First-principles data

PBEsol predicts that Pca2₁ HfO$_2$ with an uncompensated oxygen-vacancy concentration of 1.56% of the O sublattice ((001) film at 0% biaxial strain, Hf32O63 cell, uniform polarization reversal through the tetragonal structure) (remark: not checked against measurements) has a barrier height for polarization switching of 81.3 meV per formula unit, a ΔE between final and initial polarization states, E$_{final}$ − E$_{initial}$, with dopants kept on their original sites of 0.0 meV per formula unit and a P$_s$ = ΔP/2 along the c axis of 55.1 μC/cm2.
LDA predicts that wurtzite AlN with Sr on 8.33% of the cation sites and Ge on 8.33% of the cation sites (stress-free, one quasi-random Al40Sr4Ge4N48 cell, lowest unconstrained path found for polarization reversal in 48 formula units) (remark: not checked against measurements) has a barrier height for polarization switching of 80.8 meV per formula unit.
PBEsol predicts that Be-doped polar orthorhombic HfO$_2$ (Pca2₁) with Be on 3.12% of cation sites and charge-compensating vacancies on 1.56% of O sites ((001) film at -2% biaxial strain, one quasi-random Hf31BeO63 cell, uniform polarization reversal with oxygen crossing the cation planes, through Pbcm) (remark: not checked against measurements) has a barrier height for polarization switching of 144.5 meV per formula unit, a ΔE between final and initial polarization states, E$_{final}$ − E$_{initial}$, with dopants kept on their original sites of 10.4 meV per formula unit and a P$_s$ = ΔP/2 along the c axis of 69.8 μC/cm2.
LDA predicts that the polar Pca2₁ phase of Hf$_{0.5}$Zr$_{0.5}$O$_2$ with 12.5 cat.% Sc and 6.25 cat.% W (stress-free, one quasi-random Hf13Zr13Sc4W2O64 cell, uniform polarization reversal through the tetragonal structure) (remark: not checked against measurements; the tetragonal structure is distorted) has a barrier height for polarization switching of 43.8 meV per formula unit, a ΔE between final and initial polarization states, E$_{final}$ − E$_{initial}$, with dopants kept on their original sites of 0.6 meV per formula unit and a P$_s$ = ΔP/2 along the c axis of 54.7 μC/cm2.
HSE06 on r2SCAN+rVV10 geometries gives polar orthorhombic (space group No. 29) Hf$_{0.5}$Zr$_{0.5}$O$_2$ with La on 6.25% of cation sites, compensating V_O on 1.56% and uncompensated V_O on 3.12% of O sites (stress-free, one quasi-random Hf15Zr15La2O61 cell, uniform polarization reversal with oxygen crossing the cation planes, through Pbcm) (remark: not checked against measurements) a barrier height for polarization switching of 149.0 meV per formula unit.
r2SCAN+rVV10 gives Al-doped polar orthorhombic Hf$_{0.75}$Zr$_{0.25}$O$_2$ (Pca2₁) with Al on 6.25% of cation sites and charge-compensating vacancies on 1.56% of O sites (stress-free, one quasi-random Hf23Zr7Al2O63 cell, uniform polarization reversal through the tetragonal structure) (remark: not checked against measurements; the tetragonal structure is distorted) a barrier height for polarization switching of 54.7 meV per formula unit, a ΔE between final and initial polarization states, E$_{final}$ − E$_{initial}$, with dopants kept on their original sites of 37.4 meV per formula unit and a P$_s$ = ΔP/2 along the c axis of 43.9 μC/cm2.
LDA gives polar orthorhombic (Pca21) HfO2 with Ti on 6.25% of the cation sites ((001) film at 0% biaxial strain, one quasi-random Hf30Ti2O64 cell, uniform polarization reversal with the polar and spacer layers swapping roles) (remark: not checked against measurements) a barrier height for polarization switching of 55.4 meV per formula unit, a ΔE between final and initial polarization states, E$_{final}$ − E$_{initial}$, with dopants kept on their original sites of 0.0 meV per formula unit and a P$_s$ = ΔP/2 along the c axis of 57.5 μC/cm2.
r2SCAN predicts that Y-doped polar orthorhombic HfO$_2$ (Pca2₁) with Y on 12.5% of cation sites and charge-compensating vacancies on 3.12% of O sites ((001) film at 0% biaxial strain, one quasi-random Hf28Y4O62 cell, uniform polarization reversal with oxygen crossing the cation planes, through Pbcm) (remark: not checked against measurements) has a barrier height for polarization switching of 191.4 meV per formula unit, a ΔE between final and initial polarization states, E$_{final}$ − E$_{initial}$, with dopants kept on their original sites of 23.3 meV per formula unit and a P$_s$ = ΔP/2 along the c axis of 70.3 μC/cm2.
LDA predicts that the polar Pca2₁ phase of ZrO$_2$ with 3.12 cat.% Si and 3.12 cat.% Ti (stress-free, one quasi-random Zr30SiTiO64 cell, uniform polarization reversal with the polar and spacer layers swapping roles) (remark: not checked against measurements; the polar phase is strongly distorted) has a barrier height for polarization switching of 0.8 meV per formula unit, a ΔE between final and initial polarization states, E$_{final}$ − E$_{initial}$, with dopants kept on their original sites of -0.6 meV per formula unit and a P$_s$ = ΔP/2 along the c axis of 39.2 μC/cm2.
r2SCAN+rVV10 gives Sr-doped polar orthorhombic Hf$_{0.5}$Zr$_{0.5}$O$_2$ (Pca2₁) with Sr on 3.12% of cation sites and charge-compensating vacancies on 1.56% of O sites ((001) film at +1% biaxial strain, one quasi-random Zr16Hf15SrO63 cell, uniform polarization reversal through the tetragonal structure) (remark: not checked against measurements) a barrier height for polarization switching of 56.4 meV per formula unit, a ΔE between final and initial polarization states, E$_{final}$ − E$_{initial}$, with dopants kept on their original sites of 26.1 meV per formula unit and a P$_s$ = ΔP/2 along the c axis of 45.3 μC/cm2.
LDA predicts that the polar Pca2₁ phase of Hf$_{0.5}$Zr$_{0.5}$O$_2$ with 12.5 cat.% Y and 6.25 cat.% W (stress-free, one quasi-random Hf13Zr13Y4W2O64 cell, uniform polarization reversal with the polar and spacer layers swapping roles) (remark: not checked against measurements) has a barrier height for polarization switching of 31.3 meV per formula unit, a ΔE between final and initial polarization states, E$_{final}$ − E$_{initial}$, with dopants kept on their original sites of 4.4 meV per formula unit and a P$_s$ = ΔP/2 along the c axis of 52.8 μC/cm2.
r2SCAN gives wurtzite Zn0.67Mg0.33O with Li on 4.17% of the cation sites and compensating vacancies on 2.08% of the O sites (stress-free, one quasi-random Zn30Mg16Li2O47 cell, uniform polarization reversal through the layered hexagonal structure) (remark: not checked against measurements) a barrier height for polarization switching of 45.7 meV per formula unit, a ΔE between final and initial polarization states, E$_{final}$ − E$_{initial}$, with dopants kept on their original sites of 4.3 meV per formula unit and a P$_s$ = ΔP/2 along the c axis of 78.1 μC/cm2.